Rh substituting for Ti in cubic TiS2 in Fd-3m (1 in 16) was studied in PBEsol (remark: doubtful), where its ΔE_sub equals 3.05 eV. Within PBEsol, the (010) facet of ordered K0.4Li0.6Br in C2/m (slab thickness = 4.2 Å) is found to have an ionization potential (IP) of 6.60 eV.